Computed values

When Al3NP2 (P3m1) is calculated with DFT (LDA) (remark: doubtful: the gap is so narrow that the bands may be crossed or inverted), the calculated band gap is 0.07 eV.